Calculated properties

Calculations on tetragonal magnesium difluoride with GGA-PBEsol (remark: of the electrons alone, at long wavelengths) yield a refractive index of 1.43 and a birefringence Δn of 0.0133. Measurements on MgF2 (P42/mnm) find a refractive index of 1.39 (at 500 nm, wavelength approximate) and a size of the birefringence of 0.012 (single crystal, at 589.3 nm).
With GGA-PBEsol, we obtain for ScAg2 [I4/mmm, No. 139] a volume of 18.0 Å³ per atom.